{"compound": "Ru(butadiene)(ethylbenzene)/H2 thermal ALD process for Ru on Ru(0001)", "system": "doses: 10 Pa for 2 s then 100 Pa for 10 s, with 5 s purges, PhEt: ethylbenzene", "method": "a mean-field microkinetic model on RPBE//rev-vdW-DF2 (worse than guessing on published processes)", "remark": "this model missed its lab check; the precursor already loosens a ligand as it lands; the model has no sink for the precursor's carbon, so any that stays limits growth; no growth of Ru, with solid C favoured; that may be false, as this functional puts deposition too far uphill", "net Ru atom uptake per ALD cycle at 200 °C [atoms/nm²]": 0.025, "net Ru atom uptake per ALD cycle at 300 °C [atoms/nm²]": 0.099, "net Ru atom uptake per ALD cycle at 400 °C [atoms/nm²]": 0.088}
{"compound": "product-side complex on the gas-phase ligand-exchange pathway from Co(CH2CHCH2)(CO)3 + Al(C2H5)3 to Co(C2H5)(CO)3 + Al(CH2CHCH2)(C2H5)2", "system": "calculated as a singlet", "method": "ωB97X-D3(BJ)", "relative entropy at 298 K and 1 bar (vs. separated reactants) [J/(mol K)]": -209.9, "d(Co–Al) of the additional bond between the reactants [Å]": 2.46, "Mayer bond order of the additional Co–Al bond between the two reactants": 0.45, "d(C–Al) of the additional bond between the reactants [Å]": 2.65, "Mayer bond order of the additional C–Al bond between the two reactants": 0.13, "sum of Hirshfeld atomic charges Σq over the fragment from reactant 1 [e]": 0.11}
{"compound": "Sn_4/4H-SiC(0001) with each topmost Si atom capped by one H", "system": "lowest-energy structure found, unreacted with the surface", "method": "HSE06+D3(BJ)//r2SCAN+rVV10", "remark": "the same calculation in r2SCAN+rVV10 missed its lab check", "E_b/n relative to isolated adatoms (positive = attractive) [eV]": 1.84, "energy released per atom on forming the adsorbed cluster from free gas-phase atoms (positive if exothermic) [eV]": 2.50, "energy cost of dividing into two surface-bound clusters with 2 and 2 atoms [eV]": 3.79}
{"compound": "single Br atom on pristine freestanding graphene", "method": "HSE06-D3(BJ) on r2SCAN+rVV10 geometries", "remark": "r2SCAN+rVV10 missed the one such barrier measured; bonds of the sheet break open; may not be converged; partly strain, at r2SCAN+rVV10's lattice constant", "saddle-point energy for passage through the sheet relative to the isolated atom [eV]": 14.83, "transition-state energy for passing through the sheet, relative to ½ Br2 [eV]": 15.98}
{"compound": "tetragonal WSi2", "space_group": "I4/mmm", "system": "vacancy-assisted Sb migration, substitutional on the Si site, paired with V_Si", "method": "optB86b-vdW on r2SCAN geometries", "remark": "the same calculation in r2SCAN missed its lab check; may not be converged with the cell's size", "extrinsic diffusion activation energy (fixed vacancy concentration) [eV]": -0.03}
{"compound": "As adatom on a freestanding 2H-WS2 monolayer", "method": "hybrid DFT (HSE06)", "remark": "such sites, shapes and spins missed their lab check", "total magnetic moment (spin only) in charge state +1 [Bohr magnetons]": 2, "As–S bond length to the nearest neighbor (q = +1) [Å]": 2.25, "Δz of As above the outermost atomic plane (q = +1) [Å]": 2.20, "Bader charge of the As atom in charge state +1 [e]": 0.54, "total magnetic moment (spin only) in charge state 0 [Bohr magnetons]": 3, "As–S bond length to the nearest neighbor (q = 0) [Å]": 4.03}
{"compound": "SiHMe3 adsorbed on bare θ-TaN(0001), ending in Ta", "system": "adsorbed without dissociation, 1.12/nm²", "method": "r2SCAN+rVV10", "remark": "the surface is metastable, as it has a lower form; at best metastable, as a reacted form is lower in r2SCAN+rVV10", "net Bader charge of the adsorbate [e]": -0.27, "adsorbate-induced work-function shift, Δφ [eV]": -1.48}
{"compound": "hydroxylated hexagonal La2O3(0001) (10.0 OH/nm²)", "system": "surface O atom (bonded to 3 La, and to Zr of the adsorbate; 0.3 Å below the adsorbate-free surface's top heavy atom) beside the adsorbed product of the step O-Zr(NEtMe)3* + H2O → O-Zr(NEtMe)2(OH)* + HNEtMe (earlier: Zr(NEtMe)4 binds at O-H and loses NEtMe as HNEtMe), coverage 0.83 × 10¹⁴ cm⁻²", "method": "HSE06 ΔSCF on r2SCAN+rVV10 geometries", "remark": "its lab check passed, but had no case like this; one of several forms of this termination; the surface is metastable, as it has a lower form; the product may have lower forms; a little less sure, as it converged slowly", "O 1s core-level binding energy (CLBE, from the surface's pre-adsorption vacuum level, aligned to one measured peak) [eV]": 533.12}
{"compound": "adsorbate-free Ti (0001) facet", "system": "Ru atom (in O2Ru; bonded to 2 O, and to 2 Ti of the surface) of reacted RuO4 (split into ORu (on Ti) and 3 × O (on Ti)), coverage 0.84 × 10¹⁴ cm⁻²", "method": "RPBE ΔSCF on r2SCAN+rVV10 geometries", "remark": "its lab check passed, but had no case like this; its calibration, in a metal, may not carry over; other products may be lower; less sure for a transition metal in a compound", "Ru 3d5/2 core-level binding energy (CLBE, Fermi-level reference, aligned to one measured peak) [eV]": 279.07}
{"compound": "amorphous ternary oxide containing indium and zinc in a mole ratio of 2 to 1", "system": "Zn atom (with a share of the trapped electrons; neighbours O at 1.89, 1.90 and 2.01 Å; nearest metal In at 2.73 Å; 2.32 Å from the defect) at interstitial H (charge -1; as a hydroxyl; nearest metals Zn at 2.3 Å, Zn at 2.4 Å, Zn at 2.7 Å, In at 2.7 Å and In at 3.0 Å)", "method": "r2SCAN ΔSCF", "remark": "not checked against measurements; a learned potential made the glass; it may ionize in a larger cell; metals trap two of the electrons, and in HSE06 such forms are almost never as stable as charge +1; without the cell's charged background, about 0.2 eV higher per unit of positive charge", "Zn 2p BE shift vs. mean Zn BE of the defect-free film [eV]": -0.43}
{"compound": "a-Zn2SiO4", "system": "reaction Zn-O + H2 → Zn-H + H-O of one molecule with one Zn-O bond, d(Zn–O) = 2.01 Å, bond selected for a low-lying product, attacked Zn 5-fold coordinated by O, leaving O bonded to 1 Si and 2 Zn, angles 95°, 140° to the bond", "method": "PBE0-D3(BJ) on r2SCAN+rVV10 geometries", "remark": "a learned potential made the glass", "computed band gap at Γ of the host cell before the molecule is added [eV]": 4.85, "computed Γ–Γ gap of the periodic cell at the reactant-complex geometry [eV]": 4.91}
{"compound": "one Ag atom on free-standing pristine monolayer 1H-WSe2, at 4% biaxial tension", "system": "where it lands, in a periodic sheet of 81 atoms", "method": "r2SCAN+rVV10", "HOMO level, with the atom-side vacuum level as zero [eV]": -4.32, "lowest unoccupied level relative to vacuum on the atom side [eV]": -4.25}
{"compound": "2H-MoTe2", "space_group": "P63/mmc", "system": "Rh_Mo", "method": "r2SCAN+rVV10 with HSE06 band edges", "E_ZPL (electron capture, initial charge +1) [eV]": 0.68, "reorganization energy for electron capture by the q = +1 defect [eV]": 0.07, "luminescence band width at 300 K for capture of an electron by the defect with charge +1 [eV]": 0.14}
{"compound": "monoclinic HfO2", "system": "Se_O, charge +1, spin 1/2, on the O site with 3 Hf at a mean 2.08 Å, about C1 symmetry, nucleus: O with 3 Hf at 2.05 to 2.25 Å, 2.44 Å from the atom with the most spin", "method": "r2SCAN on HSE06 geometries", "remark": "this charge is never the stable one", "e²qQ/h for ¹⁷O [MHz]": -1.87, "atomic spin population (Voronoi partitioning) [electrons]": 0.208}
{"compound": "OH-terminated α-Al2O3(0001) with a bridging-OH coverage of 15.3 per nm²", "system": "reaction O-H* + Co(iPr-amd)2 → O-Co(iPr-amd)* + HiPr-amd (first ligand exchange; iPr-amd = N,N'-diisopropylacetamidinato), surface supercell of 1.37 nm²", "method": "HSE06-D3(BJ)//r2SCAN+rVV10", "remark": "not checked against measurements; a bond of the adsorbed molecule has already changed", "ΔE_ads before reaction (negative if bound) [eV]": -1.43}
{"compound": "gas-phase protolysis MoCp2Cl2 + HI → MoCpCl2I + CpH", "method": "ωB97X-D3(BJ)", "Mo–C bond distance (reacting bond, first reactant) [Å]": 2.22, "Mayer bond order in reactant 1 of the Mo–C bond involved in the reaction": 2.61, "Mo partial charge in the first reactant (Hirshfeld scheme) [e]": 0.50, "r(H-I) for the reacting bond of reactant 2 [Å]": 1.61, "H–I Mayer bond order in the second reactant (reacting bond)": 0.99}